Calculated properties

Task: estimate the rev-vdW-DF2 result for an ordered monolayer of the amine C10H6F17N (R-NH2 → RNH2*, R = 1H,1H,2H,2H-perfluorodecyl) on bare Pt(111) (3.75 molecules per nm², 1 per cell).
Answer: number of gauche defects in the chains 0 per cell, ⟨N_bonds⟩ (molecule–surface) 1 per molecule and N–Pt adsorption bond length (N of the molecule, Pt of the surface) 2.18 angstrom

Task: estimate the rev-vdW-DF2 result for an ordered monolayer of the carboxylic acid C12H24O3 (R-COOH → RCOO* + ½ H2, R = 11-hydroxyundecyl) on bare Rh(111) (4.6 molecules per nm², 2 per cell).
Answer: number of gauche defects in the chains 0 per cell, ⟨N_bonds⟩ (molecule–surface) 2 per molecule and mean molecule–substrate oxygen–rhodium bond distance 2.08 angstrom